Ga4CoIrSc2 (Amm2, orthorhombic), (001) in-plane biaxial strain of +1%
functional: r²SCAN
lattice parameter a: 6.655 Å
b lattice parameter: 4.128 Å
c lattice constant: 9.467 Å
density ρ: 7.917 g cm⁻³
average nearest-neighbor distance: 2.520 Å
minimum first-shell coordination distance d_min of Ir: 2.539 Å